Calculated properties

MoH2S2 in P-6m2 was studied in r2SCAN+rVV10, where its atomic volume equals 15 Å³/atom.